α-cristobalite SiO2(101) with 4.9 single silanols per nm², band of the antisymmetric C-H stretch of CH2 bonded to two C (2 modes per cell) at the reacting site after the step O-H* + Ir(MeCp)(chd) → O-Ir(chd)* + MeCpH (chd = 1,3-cyclohexadiene), 1.6 nm² cell; rev-vdW-DF2 (remark: such values missed their lab check in r2SCAN+rVV10; the product may have lower forms); intensity-weighted band center in the harmonic approximation 2986 cm⁻¹